Compound  Space group  Functional  Density ρ [g/cm³]  Formation energy with respect to competing phases [meV/atom]  Energy of cohesion [eV/atom]  Total DOS at the Fermi energy [per eV per atom]
Sc4Mg3Ag3 intermetallic  #25  r²SCAN  4.53  19  3.14  0.61
NiBe2 intermetallic  #227  r²SCAN  5.12  53  4.38  0.61